| Compound | Space group | Functional | Bulk modulus [GPa] |
|---|---|---|---|
| KHgBiF6 | P-6 | DFT (PBEsol) | 73 |
| ScHgGaAl | Pmmm | DFT (PBEsol) | 88 |
| InB4P3As2 | Imm2 | PET-OMAD-S (machine-learned potential) | 124 |
| AuNb2C | R-3m, #166 | MACE-MPA-0 (machine-learned potential) | 134 |
| Sr2Cu2SiGe | P-6m2 | SevenNet-0 (machine-learned potential) | 51 |
| IrTi2 | I4/mmm, #139 | BEEF-vdW | 179 |
| PdNiCo2Zr2 | C2/m, #12 | SevenNet-0 (machine-learned potential) | 173 |
| ordered AlP0.8Sb0.2 | I-4, #82 | PET-OMAD-S (machine-learned potential) | 75 |
| ZnAl2HfN4 | I-42m | PET-MAD-S 1.6 (machine-learned potential) | 178 |
| Ga3PAsSb | C2221, #20 | PET-OMAD-S (machine-learned potential) | 62 |
| PtSi3C3Sn | Pm, #6 | DFT (PBEsol) | 160 |
| La2NaC3O9F | P-6m2, #187 | DFT (PBEsol) | 97 |